DFT results

zincblende InSb, interstitial fluorine atom, using elemental reference phases for the atomic chemical potentials; rev-vdW-DF2 with HSE06 band edges (remark: an unsure finite-size correction; a lower state may be missing; not checked against measurements); formation energy with the Fermi level at midgap -2.53 eV; q minimizing the formation energy E_f(q) at EF = Eg/2 above the VBM -1 e
cubic ZnS (space group F-43m), 90° Shockley partials, Burgers vector 1/6⟨112⟩, line along ⟨110⟩, glide plane (111), core structure: glide set, unreconstructed, dipole array with cores 18 Å apart; HSE06 on r²SCAN geometries (remark: not checked against measurements); total energy per unit length of dislocation line, E_core + Eel + ESF, S/Zn core average 0.597 eV/Å